transition-state theory on HSE06-D3(BJ)//r2SCAN+rVV10 gives the reaction O-H* + Mo(NMe2)4 → O-Mo(NMe2)3* + HNMe2 (Mo(NMe2)4 = tetrakis(dimethylamido)molybdenum) on a-HfO₂ with an OH site density of 6.7 sites/nm² (lateral cell area 1.19 nm², under 10 Pa of gas) (remark: r2SCAN+rVV10 missed its lab check on sticking probabilities; a spin crossing wasn't calculated; a structure isn't fully relaxed; its electronic state is in doubt; one patch of a glass that a learned potential made; the path was followed in a higher electronic state) a log10(r_net / s⁻¹) per site at 150 °C, competing reactions neglected of 4.2, a log10(r_net / s⁻¹) per site at 250 °C, competing reactions neglected of 4.1, a log10(r_net / s⁻¹) per site at 350 °C, competing reactions neglected of 3.1 and a log10(r_net / s⁻¹) per site at 450 °C, competing reactions neglected of 1.9.